First-principles data

GGA-PBEsol predicts that BaZnO2 in P3121 has an electron effective mass of 0.37 m_e.
HSE predicts that the (110) surface plane of HfAuCuIn intermetallic in F$\bar{4}$3m (film thickness 4.6 Å) has a computed band gap of 0.00 eV.
sX-LDA predicts that the (010) surface plane of tin oxide SnO in P2$_1$2$_1$2$_1$ (film thickness 10.9 Å) has a computed smallest direct gap of 1.631 eV. Experimentally, bulk SnO (P4/nmm) has a smallest direct gap of 2.27 eV.
BEEF-vdW gives a neutral Hf-on-Zr antisite in HfZrTa4 in F-43m (24-atom cell) a density of states within about 0.4 eV of the Fermi level of 1.885 states/eV per atom.